Simulation summary

We ran optB88-vdW//rev-vdW-DF2 on an adlayer of atomic Co on Al/Co-terminated CoAl(110) (0.91 nm² cell) (remark: not checked against measurements) and found that its mean formation energy per adsorbate under Co-rich conditions (μ_Co of the bulk solid) at 17.6 nm⁻² is 0.27 eV.